Computed values

## RhGa3 in Pm-3m, on the lattice of RhAl3
optB88-vdW results
remark: doubtful
average electron speed at the Fermi level: 4.727 10⁵ m/s

## B2 AlIr in Pm-3m, no. 221
GGA-PBE results
calculated band gap E_g: 0.00 eV